Calculated properties

crystal & space group & functional & density [g/cm³] & energy above competing phases [meV/atom] & cohesive energy [eV/atom] & states at Fermi level [per eV per atom] \\
\hline
Gd$_2$RhAl$_3$ & #194 & DFT (PBE) & 7.01 & -1 & 4.61 & 0.61 \\